Calculated properties

Q: What does B3LYP-D3(BJ) saddle energies with OrbMol vibrations in Eyring rates give for HF with formic acid, 280 °C, 15000 Pa (remark: the pressure is the additive's, beside 1,000 Pa of HF)?
A: The relative contribution of the additive-assisted pathway to the total nitride etch rate is 0.97, the log₁₀ of the nitride etch rate (ER) in nanometers per minute is -1.11 and the log₁₀(selectivity for nitride) is 3.94.

Task: estimate the B3LYP-D3(BJ) saddle energies with OrbMol vibrations in Eyring rates result for HF with O=C(O)C(F)F as an additive (temperature 275 °C, pressure 15000 Pa) (remark: the pressure is the additive's, beside 1,000 Pa of HF).
Answer: relative contribution of the additive-assisted pathway to the total nitride etch rate 0.92, log₁₀ of the nitride etch rate (ER) in nanometers per minute -1.58 and log₁₀(selectivity for nitride) 3.61

Task: estimate the PBE-D3 result for HF in the presence of CC(F)(F)C(=O)O at a temperature of 145 °C and a pressure of 3000 Pa (remark: the pressure is the additive's, beside 1,000 Pa of HF).
Answer: relative contribution of the additive-assisted pathway to the total nitride etch rate 0.83, saddle-point energy on oxide with the helper molecule 0.01 eV, log₁₀ of the nitride etch rate (ER) in nanometers per minute 0.57 and log₁₀(selectivity for nitride) 6.06